Simulation summary

- BaNi2(AsO4)2 (R-3): the RPA on the spins' coupling (on r2SCAN+U's orbitals) (remark: too small to rank the orders) FM stabilisation energy in the random-phase approximation (RPA) -4 meV per magnetic atom
- BaSm2NiO5 (Immm): the RPA on the spins' coupling (on r2SCAN+U's orbitals) FM stabilisation energy in the random-phase approximation (RPA) -54 meV per magnetic atom, J_RPA for the M–X–M superexchange path -26.9 meV
- Ni2FeSbO6 (R3): the RPA on the spins' coupling (on r2SCAN+U's orbitals) FM stabilisation energy in the random-phase approximation (RPA) -26 meV per magnetic atom
- calcite-type iron(III) borate: the RPA on the spins' coupling (on r2SCAN+U's orbitals) FM stabilisation energy in the random-phase approximation (RPA) -90 meV per magnetic atom, J_RPA for the M–X–M superexchange path -15.0 meV
- manganese metagermanate ilmenite: the RPA on the spins' coupling (on r2SCAN+U's orbitals) FM stabilisation energy in the random-phase approximation (RPA) -38 meV per magnetic atom
- AgCoF5 (C2/c): the RPA on the spins' coupling (on r2SCAN+U's orbitals) FM stabilisation energy in the random-phase approximation (RPA) -89 meV per magnetic atom
- K3Mn2F7 (I4/mmm): the RPA on the spins' coupling (on r2SCAN+U's orbitals) FM stabilisation energy in the random-phase approximation (RPA) -23 meV per magnetic atom, J_RPA for the M–X–M superexchange path -4.5 meV
- rozenite (FeSO4·4H2O): the RPA on the spins' coupling (on r2SCAN+U's orbitals) (remark: too small to rank the orders) FM stabilisation energy in the random-phase approximation (RPA) 0.0 meV per magnetic atom
- BaEr2NiO5 (Immm): the RPA on the spins' coupling (on r2SCAN+U's orbitals) FM stabilisation energy in the random-phase approximation (RPA) -59 meV per magnetic atom, J_RPA for the M–X–M superexchange path -29.4 meV
- delafossite silver iron oxide (R-3m): the RPA on the spins' coupling (on r2SCAN+U's orbitals) FM stabilisation energy in the random-phase approximation (RPA) -14 meV per magnetic atom
- Al2VO5 (Cmcm): the RPA on the spins' coupling (on r2SCAN+U's orbitals) (remark: too small to rank the orders) FM stabilisation energy in the random-phase approximation (RPA) 0.0 meV per magnetic atom
- silver chromium disulfide (R3m): the RPA on the spins' coupling (on r2SCAN+U's orbitals) (remark: too small to rank the orders) FM stabilisation energy in the random-phase approximation (RPA) 1 meV per magnetic atom